Calculations on Ga replacing Zn (Ga<sub>Zn</sub>) in As<sub>2</sub>SiZn (space group No. 160) (1 in 7) with revPBE (remark: doubtful: it includes the strain energy of another functional's geometry) yield a ΔE<sub>sub</sub> of -0.2 eV.
With PBE, we obtain for Hg replacing In (Hg<sub>In</sub>) (site 2 of 2) in GaIn<sub>2</sub>O<sub>6</sub>Sc (space group No. 146) (1 in 8) (remark: doubtful: it includes the strain energy of another functional's geometry) a ΔE<sub>sub</sub> of 4.6 eV.
Calculations on Sn replacing Sb (Sn<sub>Sb</sub>) in Al<sub>2</sub>AsSb (space group No. 156) (1 in 9) with PBE yield a ΔE<sub>sub</sub> of 1.0 eV.
With PBE+D3(BJ), we obtain for Sb substituting for Se (next to 3 In) in InGaSe2 (space group R3m) (1 in 14) a ΔE<sub>sub</sub> of 1.9 eV.
With LDA, we obtain for a substitutional B dopant (B<sub>Si</sub>) in diamond cubic Si (space group No. 227) (1 in 54) (remark: doubtful: it includes the strain energy of another functional's geometry) a ΔE<sub>sub</sub> of 0.8 eV.
With PBE, we obtain for Sb substituting for Te in MoSTe (space group P-3m1) (1 in 8) (remark: doubtful: it includes the strain energy of another functional's geometry) a ΔE<sub>sub</sub> of 0.7 eV.
Calculations on Zn replacing Al (Zn<sub>Al</sub>) (next to 8 Al and 4 Ta) in Al<sub>5</sub>Ta<sub>3</sub> (space group No. 123) (1 in 20) with PET-OMAD-S (machine-learned potential) yield a ΔE<sub>sub</sub> of 0.1 eV.
Calculations on C replacing N (C<sub>N</sub>) (site 2 of 2) in B<sub>3</sub>N<sub>2</sub>P (space group No. 156) (1 in 8) with revTPSS (remark: doubtful: it includes the strain energy of another functional's geometry) yield a ΔE<sub>sub</sub> of 0.6 eV.
With PW91, we obtain for In replacing Al (In<sub>Al</sub>) in zinc-blende AlP (space group No. 216) (1 in 16) (remark: doubtful: it includes the strain energy of another functional's geometry) a ΔE<sub>sub</sub> of 1.0 eV.
With optB86b-vdW, we obtain for Cd replacing In (Cd<sub>In</sub>) (site 3 of 3) in HgInPt (space group No. 156) (1 in 12) (remark: doubtful: it includes the strain energy of another functional's geometry) a ΔE<sub>sub</sub> of 0.3 eV.
Calculations on Br replacing Te (Br<sub>Te</sub>) (site 1 of 3) in MoSeTe<sub>3</sub>W (space group No. 156) (1 in 12) with MACE-MPA-0 (machine-learned potential) (remark: doubtful: it includes the strain energy of another functional's geometry) yield a ΔE<sub>sub</sub> of -0.1 eV.
With PBEsol, we obtain for Ge replacing Al (Ge<sub>Al</sub>) (next to 9 Al and 3 Cu) in Al<sub>3</sub>Cu (space group No. 12) (1 in 27) (remark: doubtful) a ΔE<sub>sub</sub> of 0.4 eV.
With vdW-DF-cx, we obtain for S replacing N (S<sub>N</sub>) in AgNO<sub>2</sub> (space group No. 44) (1 in 8) (remark: doubtful: it includes the strain energy of another functional's geometry) a ΔE<sub>sub</sub> of -1.5 eV.
With r2SCAN+D3(BJ), we obtain for Cl replacing Se (Cl<sub>Se</sub>) in BiSb<sub>3</sub>SeTe<sub>5</sub> (space group No. 160) (1 in 4) a ΔE<sub>sub</sub> of -0.2 eV.
Calculations on B replacing C (B<sub>C</sub>) in CNZr<sub>2</sub> (space group No. 166) (1 in 7) with PBE (remark: doubtful: it includes the strain energy of another functional's geometry) yield a ΔE<sub>sub</sub> of 0.9 eV.
Calculations on Si substituting for N (site 1 of 6) in In5AlN6 (space group P3m1) (1 in 18) with SevenNet-l3i5 (machine-learned potential) yield a ΔE<sub>sub</sub> of 2.9 eV.
With PBE, we obtain for In replacing Zn (In<sub>Zn</sub>) in MgO<sub>2</sub>Zn (space group No. 123) (under +3% of biaxial strain in the (001) plane, 1 in 8) a ΔE<sub>sub</sub> of 1.4 eV.
Calculations on Zn replacing Al (Zn<sub>Al</sub>) (site 1 of 3) in Al<sub>6</sub>NbW (space group No. 65) (1 in 24) with rev-vdW-DF2 (remark: doubtful: it includes the strain energy of another functional's geometry) yield a ΔE<sub>sub</sub> of -0.2 eV.
Calculations on Cu substituting for Li in Li3NbS4 (space group P-43m) (1 in 12) with optB88-vdW yield a ΔE<sub>sub</sub> of 1.8 eV.
Calculations on La replacing Zr (La<sub>Zr</sub>) in t-O<sub>2</sub>Zr (1 in 8) with PET-OMAD-S (machine-learned potential) yield a ΔE<sub>sub</sub> of 5.0 eV.
With PBE, we obtain for Sb replacing S (Sb<sub>S</sub>) (site 1 of 4) in MoNb<sub>2</sub>S<sub>8</sub>W (space group No. 187) (1 in 24) (remark: doubtful: it includes the strain energy of another functional's geometry) a ΔE<sub>sub</sub> of 2.1 eV.
Calculations on Cl replacing O (Cl<sub>O</sub>) in Cd<sub>2</sub>O<sub>4</sub>Zr (space group No. 141) (1 in 16) with revTPSS (remark: doubtful: it includes the strain energy of another functional's geometry) yield a ΔE<sub>sub</sub> of 2.3 eV.
Calculations on Al replacing Si (Al<sub>Si</sub>) (next to 4 Si) in GeSi<sub>2</sub> (space group No. 156) (1 in 16) with LDA yield a ΔE<sub>sub</sub> of 0.8 eV.
With SevenNet-0 (machine-learned potential), we obtain for Nb substituting for W (site 2 of 2) in WN (space group P63/mmc) (1 in 16) a ΔE<sub>sub</sub> of -1.0 eV.
With LDA, we obtain for a substitutional N dopant (N<sub>C</sub>) in cubic diamond (C) (1 in 54) (remark: doubtful: it includes the strain energy of another functional's geometry) a ΔE<sub>sub</sub> of 3.8 eV.
With r2SCAN+rVV10, we obtain for Au replacing Pt (Au<sub>Pt</sub>) in fluorite-type Ga<sub>2</sub>Pt (1 in 8) (remark: doubtful: it includes the strain energy of another functional's geometry) a ΔE<sub>sub</sub> of 1.1 eV.
Calculations on Zn replacing Ga (Zn<sub>Ga</sub>) in wurtzite AsGa (space group No. 186) (1 in 24) with rSCAN (remark: doubtful: it includes the strain energy of another functional's geometry) yield a ΔE<sub>sub</sub> of 0.7 eV.
Calculations on Si replacing N (Si<sub>N</sub>) (next to 4 In, 1 Sc and 1 Y) in InN<sub>3</sub>ScY (space group No. 107) (1 in 15) with rev-vdW-DF2 (remark: doubtful: it includes the strain energy of another functional's geometry) yield a ΔE<sub>sub</sub> of 4.2 eV.
Calculations on Hg replacing Al (Hg<sub>Al</sub>) (site 1 of 2) in rhombohedral Al<sub>4</sub>C<sub>3</sub> (1 in 16) with PBEsol yield a ΔE<sub>sub</sub> of 5.2 eV.
With PBEsol, we obtain for P substituting for O (next to 1 Co, 1 Pt and 2 Zn) in Pt2ZnCoO4 (space group P2/m) (1 in 16) a ΔE<sub>sub</sub> of 3.4 eV.
With PBE, we obtain for Zn replacing Ga (Zn<sub>Ga</sub>) in AlAs<sub>2</sub>Ga (space group No. 31) (1 in 8) (remark: doubtful) a ΔE<sub>sub</sub> of 0.7 eV.
Calculations on Ga replacing Sc (Ga<sub>Sc</sub>) in N<sub>3</sub>Sc<sub>2</sub>Y (space group No. 12) (1 in 10) with r²SCAN (remark: doubtful: it includes the strain energy of another functional's geometry) yield a ΔE<sub>sub</sub> of 4.6 eV.